Computed values

rhombohedral KPd2O3 in R-3m by DFT-r2SCAN → shear modulus 30.8 GPa, Young's modulus of elasticity 80.7 GPa, Poisson ratio 0.31, theoretical density 5.00 g cm⁻³, bulk modulus (K) 68.0 GPa, universal anisotropy index A^U 1.3
tetragonal Zr2AgSn in P4/mmm by DFT-r2SCAN → shear modulus 34.1 GPa, Young's modulus of elasticity 92.7 GPa, Poisson ratio 0.36, theoretical density 8.10 g cm⁻³, bulk modulus (K) 108 GPa, universal anisotropy index A^U 2.6